Hf2CSn [R-3m], zirconium-on-hafnium substitution, 1 in 14 by DFT-PBEsol => density of states within about 0.4 eV of the Fermi level 0.456 states/eV per atom
In4Al3P4As3 [P1], neutral phosphorus on the aluminum site (next to 4 P), 28-atom cell by revM06 => computed widest gap near the Fermi level 1.853 eV, computed gap between filled and empty levels 1.853 eV
Mg2Cd3S3Se2 [Cm], nitrogen-on-sulfur substitution (next to 1 Cd and 3 Mg), 1 in 9 by DD-r2SCANH (remark: doubtful: the k-mesh, or the interpolation on it, may be too coarse) => computed widest gap near the Fermi level 2.223 eV
SrAuP [P213] by DFT-PBEsol => elastic constant C44 26.58 GPa, Poisson's ratio (Hill average) 0.352, longitudinal speed of sound in a polycrystal 3.464 km/s, transverse speed of sound in a polycrystal 1.655 km/s, elastic Debye temperature 193.8 K
Ca2Zn3GaGe4 [P-4m2] by AM05 => density of states within about 0.4 eV of the Fermi level 0.244 states/eV per atom
Rb2CdNiF6 [Fm-3m] by mBJ (remark: not the ground state) => largest spin moment on one atom 1.864 μB
Ni3Si [I4/mmm], (100) slab, 7.0 Å film by DFT (LDA) (remark: doubtful: it includes the strain energy of another functional's geometry) => surface energy 2.85 J/m2
Pb3SnS4 [P21/m], Sb substituting for Pb (site 2 of 3), 1 in 12 by rev-vdW-DF2 => substitution energy 1.39 eV
AlTaO4 [P21] by DFT-HSE06 => computed band gap 4.51 eV
YSI [Pmmn], sheet, 2 layers by r2SCAN+D3(BJ)-ATM+SOC => electron affinity 3.71 eV
HgZn4S2Te3 [R3m] by PET-MAD-S 1.6 (machine-learned potential) => formation energy -0.58 eV/atom
MgRu2Ge2 [I4/mmm], (100) slab, 8.4 Å film by DFT-PBEsol => surface energy 1.85 J/m2
Si4CSn3 [Cm] by DFT-PBEsol => density of states within about 0.4 eV of the Fermi level 0.173 states/eV per atom
BaAl2Po4 [I422] by DFT-PBEsol => hole mass (harmonic mean over directions) 0.195 m_e, shear modulus (Hill average) 14.76 GPa, Young's modulus (Hill average) 37.00 GPa, elastic constant C11 35.07 GPa, elastic constant C12 17.02 GPa, elastic constant C13 17.23 GPa
Pd5BiSe2, Sb substituting for Bi in a sheet, 1 in 4 by DFT-HSE06 => work function 5.10 eV
Sc8P3S4 [C2/m], Se substituting for P (site 2 of 2), 1 in 6 by DFT-r2SCAN => substitution energy -0.14 eV